First-principles data

compound, space group, system, functional, remark, total energy with respect to the P3̄m1 structure [meV atom⁻¹]
monoclinic LiSbS₂, C2/c, -, rSCAN, doubtful: it includes the strain energy of another functional's geometry, -69.52
cubic SiSn, F4̄3m, -, GFN1-xTB (tight binding), -, 128.8
Na2NiO2, P21/m, -, DFT (PBEsol), -, -281.2
hexagonal BiSe, P6₃/mmc, -, PBE+D4, doubtful: it includes the strain energy of another functional's geometry, 168.8
hexagonal La₂O₃, P6/mmm, initial space group P6̄2m, DFT (PBEsol), -, 248.3
Y2O3, P6/mmm, started as P321, DFT (PBE), -, 139.2